Simulation summary

wurtzite AlN (space group P63mc), nitrogen interstitial, charge 0, spin 1/2, about Cs symmetry, nucleus: Al with 4 N at 1.87 to 1.90 Å, 4.44 Å from the atom with the most spin, mean of 2 alike
functional: DFT-HSE06
²⁷Al nuclear quadrupole coupling constant (NQCC): 2.38 MHz
η: 0.44
site spin magnetisation (Voronoi-cell integration): 0.002 electrons
p-projected spin magnetization within the atom's PAW sphere: 0.001 electrons